DFT results

LiGeNbO5 (#62)
functional: r2SCAN
1D u_rms(Li) at 0 K: 0.104 angstrom
1D u_rms(Ge) at 0 K: 0.035 angstrom
1D u_rms(Nb) at 0 K: 0.033 angstrom
1D u_rms(O) at 0 K: 0.060 angstrom

Rb2Si4O9 (#176)
functional: r2SCAN
1D u_rms(Rb) at 0 K: 0.046 angstrom
1D u_rms(Si) at 0 K: 0.039 angstrom
1D u_rms(O) at 0 K: 0.055 angstrom

SrBeF4 (#14)
functional: r2SCAN
1D u_rms(Sr) at 0 K: 0.043 angstrom
1D u_rms(Be) at 0 K: 0.061 angstrom
1D u_rms(F) at 0 K: 0.067 angstrom

AuCrTe4 (#10)
functional: r2SCAN+rVV10
1D u_rms(Au) at 0 K: 0.036 angstrom
1D u_rms(Cr) at 0 K: 0.044 angstrom
1D u_rms(Te) at 0 K: 0.039 angstrom

Co2Al9 (#14)
functional: r2SCAN
1D u_rms(Co) at 0 K: 0.037 angstrom
1D u_rms(Al) at 0 K: 0.053 angstrom

GaCr(BO3)2 (R-3)
functional: r2SCAN+U
1D u_rms(Ga) at 0 K: 0.035 angstrom
1D u_rms(Cr) at 0 K: 0.035 angstrom
1D u_rms(B) at 0 K: 0.049 angstrom
1D u_rms(O) at 0 K: 0.050 angstrom

CdO (#186)
functional: r2SCAN
1D u_rms(Cd) at 0 K: 0.044 angstrom
1D u_rms(O) at 0 K: 0.060 angstrom

Mg2C3 (Pnnm)
functional: r2SCAN
1D u_rms(Mg) at 0 K: 0.054 angstrom
1D u_rms(C) at 0 K: 0.057 angstrom